Computed values

| Compound | Space group | System | Method | Remark | Result |
|---|---|---|---|---|---|
| gas-phase dissociation MoCl(NCMe)⁺ → MoCl + MeCN⁺ | - | NCMe: acetonitrile | ωB97M-V//ωB97X-D3(BJ) | not checked against measurements; unsure, as CCSD(T) disagrees | 0 K dissociation energy 6.51 eV |
| pair of neutral C and Mn atoms in vacuum | - | pair energy minus the sum of the isolated-atom energies, lowest state found | scalar-relativistic r²SCAN | not checked against measurements | interatomic potential energy U(r) at r = 0.8 Å 52.83 eV; interatomic potential energy U(r) at r = 0.9 Å 27.94 eV; interatomic potential energy U(r) at r = 1 Å 13.97 eV; interatomic potential energy U(r) at r = 1.1 Å 5.942 eV; interatomic potential energy U(r) at r = 1.2 Å 1.237 eV; interatomic potential energy U(r) at r = 1.3 Å -1.462 eV |
| amorphous Ga-Zn oxide (Ga:Zn = 1:5) | - | O atom (bonded to 4 Zn; 3.11 Å from the defect) at an O vacancy (charge 0; the missing O was bonded to 1 Ga and 2 Zn; nearest metals Ga at 1.6 Å, Zn at 1.6 Å, Zn at 1.7 Å, Zn at 3.2 Å and Ga at 3.3 Å) | LAK on r²SCAN geometries | such values missed their lab check; a learned potential made the glass | electric quadrupole coupling constant C_Q of the O-17 nucleus 1.69 MHz |
| one Cr atom on free-standing pristine monolayer h-BN, at 6% biaxial tension | - | - | HSE06+rVV10 on r²SCAN+rVV10 geometries | not checked against measurements; assumes that the spin changes freely | penetration barrier through the sheet from the landing site 4.30 eV |
| MnCl₂(10-14) | - | reaction Mn* + NH3(g) → Mn(NH3)* at a top Mn atom (originally bonded to 5 Cl), 1.58 nm² slab cell | r²SCAN+rVV10 | not checked against measurements | reaction energy for uptake of the ligand -1.08 eV |
| hydrogenated amorphous carbon (a-C:H) with 36% H (modelled as C96H54) | - | reaction C=C + H2O → C(OH)-CH of one molecule with one C=C bond, at one 1.34 Å bond picked for a low transition state, with the attacked C bonded to 3 C, and the double bond's other C to 1 H and 2 C at angles of 116° and 128° to the bond | r²SCAN+rVV10 | the glass is a bond-switching model | ΔZPE of the pre-reaction complex (vs. free molecule + bare glass) 0.08 eV; ZPE of the transition state minus that of the free gas and the empty glass -0.06 eV; ΔZPE of reaction (vs. free molecule + bare glass) 0.16 eV |
| the gas-phase dissociative electron attachment e⁻ + CFClBrI → CFBrI + Cl⁻ | - | - | ωB97M-V//ωB97X-D3(BJ) | not checked against measurements | thermochemical threshold at 0 K -0.39 eV |
| oxygen interstitial close to the amorphous SiO₂/amorphous InGaZnO₄ interface | - | 0.4 Å into the amorphous InGaZnO4 from interface 2, bonded to 1 O + 1 Si at charge +1, bonded to 1 Si + 1 Zn at charge -2 | HSE | one site in one model; a metastable level; the defect moves or rebonds away from this site; not converged with the cell's size; this method missed its lab check; includes rebonding | Franck–Condon (vertical) transition level from charge -1 to -2, above E_v of a-InGaZnO₄ 3.17 eV; lattice relaxation energy following the vertical -1 → -2 transition 1.75 eV; Franck–Condon (vertical) transition level from charge -2 to -1, above E_v of a-InGaZnO₄ 0.28 eV; lattice relaxation energy following the vertical -2 → -1 transition 1.13 eV; mass-weighted displacement ΔQ between charge states -1 and -2 11.0 amu^½ Å |
| amorphous Si₃N₄ surface with 4.3 NH₂ nm⁻² and 4.3 NH nm⁻² | - | reaction Ru(chd)(CO)3 → RuC9H8O3(NH2)* (in which the surface's Si-N bond parts, with what it took from the surface in brackets; Ru(chd)(CO)3 = tricarbonyl(1,3-cyclohexadiene)ruthenium) at a full inhibitor layer of acetic acid (bound by AcOH + NH2* → C2H3O2* + NH3; 4.3 per nm²), less one molecule per cell,, 1.16 nm² periodic slab, gas held at 10 Pa | transition-state theory on rev-vdW-DF2//r²SCAN+rVV10 | not checked against measurements; its edge-sharing tetrahedra may be unusually reactive; one patch of a glass that a learned potential made; the product can fall back, so it assumes a further step that takes 1 s; the slab has a lower form; with estimated vibrations | log₁₀ of the net reaction rate per surface site (s⁻¹) at 150 °C, side reactions ignored -12.8; log₁₀ of the net reaction rate per surface site (s⁻¹) at 250 °C, side reactions ignored -11.0; log₁₀ of the net reaction rate per surface site (s⁻¹) at 350 °C, side reactions ignored -11.1 |
| aqueous reaction of water with the MoO₃ model cluster MoO₂(OH)-OMoO₂OH that breaks the Mo–O bond | - | model with 3 extra explicit waters, bond hydrolysis in pure water | ωB97M-V/SMD//B3LYP-D4 | this method missed its lab check; includes the metal's uptake of water; the metal may hold too few waters; forms with a further bridge, which can be much lower, were left out | relative electronic energy of the pre-reactive complex (separated reactants set to zero) -63.9 kJ/mol; E_el(TS) − ΣE_el(isolated reactants) for Mo–O cleavage -34.2 kJ/mol; electronic energy of the post-reactive complex measured from the reactants at infinite separation -41.8 kJ/mol |
| a-In–Ga–Zn–O with cation ratio In:Ga:Zn = 1:3:2 | - | O atom (bonded to 1 Ga and 2 Zn at 1.81 to 2.02 Å), no defects, quench #3 | LAK on r²SCAN geometries | such values missed their lab check; a learned potential made the glass | electric quadrupole coupling constant C_Q of the O-17 nucleus 3.19 MHz |
| Si₂H₆(ads) on Cu(111) | - | - | detailed balance with unit sticking on optB88-vdW//rev-vdW-DF2 | the same calculation in rev-vdW-DF2 missed its lab check on binding energies; an adsorbate has partly split | log10 of the rate constant for desorption in s⁻¹ at 200 °C 8.2; log10 of the rate constant for desorption in s⁻¹ at 300 °C 9.6; log10 of the rate constant for desorption in s⁻¹ at 400 °C 10.7 |
| adsorbed cyclo[C(C(C)(CH₂))CCC(CH₃)(O)CHCH] on the Ru(10-11) surface | - | - | RPBE//rev-vdW-DF2 | the same calculation in rev-vdW-DF2 missed its lab check | formation energy relative to CH₄(g), H₂O(g) and H₂(g) 12.82 eV |
| H-terminated Si₀.₇₅Ge₀.₂₅(001)-(2×1) apart from the reaction site | - | reaction SiHCl3(g) → SiHCl2* + Cl* (dissociative adsorption) at the two atoms of one dimer (bare Si and bare Si), in-plane supercell area 2.41 nm² | r²SCAN+rVV10 | one random arrangement of the alloy | R(Si-Si) in the transition-state geometry, new bond 3.09 Å; transition-state interatomic distance of the Cl–Si bond made in the reaction 2.42 Å; TS bond length of the Si–Cl bond that is cleaved 2.16 Å; lower bound on ν‡ (imaginary mode, absolute value) 101 cm⁻¹ |
| an antiparallel bilayer of MgCl2 on H-MoTe2 sliding from AbA BaC to AbA CbA stacking | - | sites lettered from the bottom, anions in capitals, strained to a common lattice | r²SCAN+rVV10 | not checked against measurements | interlayer slip barrier from AbA BaC stacking 13.08 meV per unit cell; area-normalized sliding barrier from the AbA BaC state 1.191 meV Å⁻²; sliding barrier (out of AbA CbA stacking) 6.17 meV per unit cell; maximum shear stress along the interlayer sliding path out of AbA BaC 262 MPa |
| wurtzite AlN | P63mc | C on N's site, net spin 0 μB at charge +5 and 1 μB at charge +4, in a metastable form at charge +4 | r²SCAN | it has rearranged away from the named sites; an unsure charge correction; one charge would lose its carrier to a band; such energies were too low in their lab check | vertical emission energy for recombination of a conduction band electron with the defect in charge state +5 4.09 eV; vertical hole photoionization energy of the defect in charge state +5 0.82 eV |